First-principles data

Task: estimate the EAM (force field) result for TaW₂Mo₅ (space group I4/mmm, No. 139).
Answer: frequency of the lowest Γ-point optical mode (negative values denote imaginary frequencies) 119.4 cm⁻¹

Task: estimate the HSE06 result for BaGaSi (space group P-6m2, No. 187).
Answer: density of states within about 0.4 eV of the Fermi energy 0.371 states/eV per atom and energy relative to the composition-weighted average of BaSi₂ and BaGa₂ in their P-3m1 forms -46.25 meV/atom

Q: What does LAK give for WTiSi₂ (space group P4mm, No. 99)?
A: The density of states within about 0.2 eV of the Fermi energy is 0.426 states/eV per atom and the Fermi-surface average of v_F is 5.808 10⁵ m/s.

Task: estimate the LDA result for K₂TeBr₄ (space group I4/mmm, No. 139).
Answer: frequency of the lowest Γ-point optical mode (negative values denote imaginary frequencies) 37.22 cm⁻¹, orientationally averaged electronic relative permittivity ε_r,∞ 4.159, long-wavelength index of refraction (isotropic average) 2.039 and optical anisotropy Δn (n_e − n_o) -0.459